Computed values

P-type conduction in ullmannite-type IrBiS was studied in HSE06 with spin–orbit coupling, where its maximum PF/τ at room temperature equals 15 ×10¹⁰ W/(m K² s), its maximum PF/τ at 600 K equals 38 ×10¹⁰ W/(m K² s) and its maximum PF/τ at 900 K equals 55 ×10¹⁰ W/(m K² s).
Within HSE06 with spin–orbit coupling, p-type conduction in orthorhombic SnLi4S4 is found to have a maximum power factor per unit relaxation time (PF/τ) for Seebeck magnitudes ≥ 100 μV/K at room temperature of 7.6 ×10¹⁰ W/(m K² s).
Within HSE06 with spin–orbit coupling, p-type conduction in GaZn2AgTe4 (I-42m, #121) is found to have a maximum PF/τ at room temperature of 5.6 ×10¹⁰ W/(m K² s), a maximum PF/τ at 600 K of 16 ×10¹⁰ W/(m K² s) and a maximum PF/τ at 900 K of 30 ×10¹⁰ W/(m K² s).
Within HSE06 with spin–orbit coupling, negative charge carriers (e⁻) in AlRbF4 (P4/mbm, #127) is found to have a maximum PF/τ at room temperature of 2.9 ×10¹⁰ W/(m K² s), a maximum PF/τ at 600 K of 8.2 ×10¹⁰ W/(m K² s) and a maximum PF/τ at 900 K of 15 ×10¹⁰ W/(m K² s).
Within r2SCAN with spin–orbit coupling, electrons in BiS2 (P21) (remark: The undoped crystal's own electrons and holes change the coefficient by 10 μV/K or more up to 10¹⁹ per cm³ at 900 K, and the second set's often at heavier doping and lower temperature too. Those values hang on the gap, and on giving electrons and holes the same relaxation time. r2SCAN usually makes a gap too narrow. HSE06 gives these bands a gap of 0.96 eV) is found to have a maximum PF/τ at room temperature of 6.2 ×10¹⁰ W/(m K² s), a maximum PF/τ at 600 K of 20 ×10¹⁰ W/(m K² s) and a maximum PF/τ at 900 K of 34 ×10¹⁰ W/(m K² s).
Within r2SCAN with spin–orbit coupling, negative charge carriers (e⁻) in Tb2Ba3O5Cl2 (I4/mmm, #139) is found to have a maximum PF/τ at room temperature of 3.7 ×10¹⁰ W/(m K² s), a maximum PF/τ at 600 K of 8.8 ×10¹⁰ W/(m K² s) and a maximum PF/τ at 900 K of 15 ×10¹⁰ W/(m K² s).
Within HSE06 with spin–orbit coupling, negative charge carriers (e⁻) in Ag2S (Cmcm, #63) is found to have a maximum power factor per unit relaxation time (PF/τ) for Seebeck magnitudes ≥ 100 μV/K at room temperature of 4.4 ×10¹⁰ W/(m K² s) and a maximum power factor per unit relaxation time (PF/τ) for Seebeck magnitudes ≥ 100 μV/K at 600 K of 20 ×10¹⁰ W/(m K² s).
Within r2SCAN with spin–orbit coupling, negative charge carriers (e⁻) in pseudocubic Si3P4 (P-43m, #215) (remark: The undoped crystal's own electrons and holes change the coefficient by 10 μV/K or more up to 10¹⁸ per cm³ at 600 K and up to 10¹⁹ at 900 K, and the second set's often at heavier doping and lower temperature too. Those values hang on the gap, and on giving electrons and holes the same relaxation time. r2SCAN usually makes a gap too narrow. HSE06 gives these bands a gap of 1.02 eV) is found to have a maximum power factor per unit relaxation time (PF/τ) for Seebeck magnitudes ≥ 100 μV/K at 600 K of 25 ×10¹⁰ W/(m K² s).
P-type conduction in cristobalite-like GeSe2 (I-42d, #122) was studied in HSE06 with spin–orbit coupling, where its maximum PF/τ at room temperature equals 16 ×10¹⁰ W/(m K² s), its maximum PF/τ at 600 K equals 37 ×10¹⁰ W/(m K² s) and its maximum PF/τ at 900 K equals 49 ×10¹⁰ W/(m K² s).
P-type conduction in WNb2Ba4O12 (R3m, #160) was studied in HSE06 with spin–orbit coupling (remark: The holes are so heavy that they may hop rather than move in bands, which the calculation assumes), where its maximum PF/τ at room temperature equals 21 ×10¹⁰ W/(m K² s), its maximum PF/τ at 600 K equals 27 ×10¹⁰ W/(m K² s) and its maximum PF/τ at 900 K equals 29 ×10¹⁰ W/(m K² s).
Within r2SCAN with spin–orbit coupling, negative charge carriers (e⁻) in AlInCu2Se2S2 (C2, #5) (remark: The undoped crystal's own electrons and holes change the coefficient by 10 μV/K or more up to 10¹⁸ per cm³ at 900 K, and the second set's often at heavier doping and lower temperature too. Those values hang on the gap, and on giving electrons and holes the same relaxation time. r2SCAN usually makes a gap too narrow. HSE06 gives these bands a gap of 1.71 eV) is found to have a maximum power factor per unit relaxation time (PF/τ) for Seebeck magnitudes ≥ 100 μV/K at 900 K of 7.5 ×10¹⁰ W/(m K² s).
Holes in Cu3Mg2SbO6 (R-3c) was studied in r2SCAN with spin–orbit coupling (remark: The undoped crystal's own electrons and holes change the coefficient by 10 μV/K or more up to 10¹⁸ per cm³ at 900 K, and the second set's often at heavier doping and lower temperature too. Those values hang on the gap, and on giving electrons and holes the same relaxation time. r2SCAN usually makes a gap too narrow. HSE06 gives these bands a gap of 2.50 eV), where its maximum PF/τ at room temperature equals 38 ×10¹⁰ W/(m K² s), its maximum PF/τ at 600 K equals 62 ×10¹⁰ W/(m K² s) and its maximum PF/τ at 900 K equals 72 ×10¹⁰ W/(m K² s).
Negative charge carriers (e⁻) in BiGeF7 (P21, #4) was studied in HSE06 with spin–orbit coupling, where its maximum PF/τ at room temperature equals 3.5 ×10¹⁰ W/(m K² s), its maximum PF/τ at 600 K equals 9.2 ×10¹⁰ W/(m K² s) and its maximum PF/τ at 900 K equals 15 ×10¹⁰ W/(m K² s).
Holes in BiPO4 (P21/m) was studied in r2SCAN with spin–orbit coupling, where its maximum PF/τ at room temperature equals 14 ×10¹⁰ W/(m K² s), its maximum PF/τ at 600 K equals 41 ×10¹⁰ W/(m K² s) and its maximum PF/τ at 900 K equals 61 ×10¹⁰ W/(m K² s).
Negative charge carriers (e⁻) in CdCs3H5 (I4/mcm, #140) was studied in r2SCAN with spin–orbit coupling, where its maximum PF/τ at room temperature equals 11 ×10¹⁰ W/(m K² s), its maximum PF/τ at 600 K equals 31 ×10¹⁰ W/(m K² s) and its maximum PF/τ at 900 K equals 55 ×10¹⁰ W/(m K² s).
Within r2SCAN with spin–orbit coupling, p-type conduction in wurtzite-stannite HgCu2GeS4 (remark: The undoped crystal's own electrons and holes change the coefficient by 10 μV/K or more up to 10¹⁹ per cm³ at 600 K and up to 10²⁰ at 900 K, and the second set's often at heavier doping and lower temperature too. Those values, of which some even have their sign reversed, hang on the gap, and on giving electrons and holes the same relaxation time. r2SCAN usually makes a gap too narrow. HSE06 gives these bands a gap of 1.18 eV) is found to have a maximum power factor per unit relaxation time (PF/τ) for Seebeck magnitudes ≥ 100 μV/K at room temperature of 9.9 ×10¹⁰ W/(m K² s).